Calculated properties

Compound	Space group	Functional	Result
Bi8Se3 (bismuth selenide)	#166	r2SCAN+rVV10	density 8.87 g/cm³; energy relative to competing phases 7 meV per atom; E_coh 2.76 eV/atom; electronic DOS g(EF) 0.06 per eV per atom
AlTeI	Pnnm	derived from diffusion Monte Carlo on cohesion (with LDA's fixed nodes) and from the RPA on formation and cohesion (on r2SCAN's orbitals)	RPA underestimation of the cohesive energy 0.20 eV/atom